Simulation summary

r²SCAN predicts that tetragonal Mn₂CoNi (space group P4/mmm, #123) has a nearest neighbours (Mn–Co) of 2.47 Å and a nearest neighbours (Mn–Ni) of 2.52 Å.